Computed values

At the r²SCAN level, an In atom (neighbours O at 2.07, 2.07, 2.10, 2.12 and 2.48 Å; nearest metal In at 2.98 Å; 2.34 Å from the defect) at interstitial H (charge +1; as a hydroxyl; nearest metals In at 2.3 Å, Ga at 2.4 Å, In at 2.5 Å, Ga at 2.6 Å and Ga at 2.9 Å) in non-crystalline InGaZnO4 (remark: such values missed their lab check, which had only other elements; a learned potential made the glass) shows a C_Q(¹¹⁵In) of -242 MHz and an EFG asymmetry parameter η of 0.38.